| Compound | Symmetry | System | Functional | E<sub>form</sub> [eV] |
|---|---|---|---|---|
| Y<sub>4</sub>Pd<sub>3</sub>Ge | Pmm2 | neutral V<sub>Ge</sub> center, 32-site supercell, all Δμ = 0 relative to the elemental phases | MACE-MPA-0 (machine-learned potential) | 2.03 |